Calculated properties

Compound, Space group, System, Theory, Remark, Result
TiVMo2N4, P-6m2, "S substituting for N (next to 3 Mo and 3 V), 1 in 16", r2SCAN, -, a-axis length 2.854 Å; c 11.15 Å; mean distance between the dopant and its 6 nearest neighbours 2.294 Å; lattice volume change on a per-atom basis 3.489 %
GaAl5As3Sb3, Pm, "neutral As-on-Al antisite (site 3 of 5), 48-atom cell, from the pure elements", PBEsol, -, defect formation energy 1.81 eV
MnPd2Au intermetallic, P4/mmm, "neutral H interstitial (H(i)), 32 atoms per supercell, pure elements as reference", r2SCAN, -, defect formation energy 0.21 eV
SnSi6C, Cm, "(010) surface, 9.1 Å film", r2SCAN, -, surface energy 1.06 J m-2
Pt4Cu3Al3, P3m1, -, r2SCAN, -, a-axis length 4.166 Å; c 10.25 Å
(11-20) ordered Zr0.5Ti0.5B2 surface, P6/mmm, 6.2 Å slab, GAM, -, work function Φ 4.00 eV
ω-tungsten diboride, -, "Se substitutional on B (SeB) (site 3 of 3), 1 out of 32", r2SCAN, -, electronic density of states near the Fermi level (within about 0.4 eV) 0.255 states/eV per atom
Cd2Sn2P3As, C2, -, PET-OMat-S+D3(BJ) (machine-learned potential), -, formation energy per atom -0.07 eV/atom
rubidium hexafluorobromate (RbBrF6), R-3m, -, PBEsol, doubtful, average electron effective mass 2.85 m_e
Mg2InSbO6, R3, "Bi substitutional on Sb (BiSb), dopant: Bi, 14.3%", PBEsol+D3(BJ), -, calculated largest spacing between adjacent energy levels near the Fermi level 2.162 eV; calculated gap between the highest occupied and lowest unoccupied levels 2.162 eV
(11-20) ZrTaCSn surface, P-3m1, 8.2 Å slab, PBEsol, -, surface energy 2.18 J m-2
ordered Hg0.5Zn0.5Se0.75Te0.25, P-4m2, "neutral antisite Se on the Te sublattice (SeTe), 32-atom supercell", HSE06, doubtful, calculated largest spacing between adjacent energy levels near the Fermi level 0.509 eV
LiCaBi intermetallic, Pnma, "(001) facet, 12.6 Å slab", HSE06, -, electron affinity (EA) 1.99 eV
MgPdGa, Pnma, "(010) surface, 6.3 Å film", PBEsol, -, work function Φ 4.16 eV
Sc2BiSbTe6, Pm, -, r²SCAN+D3(BJ), -, calculated minimum direct band gap 0.984 eV
In2Al2NAs3, Amm2, "neutral In vacancy defect (VIn) (next to 2 As and 2 N), 32 atoms per supercell, pure elements as reference", r²SCAN+D3(BJ), -, defect formation energy 2.48 eV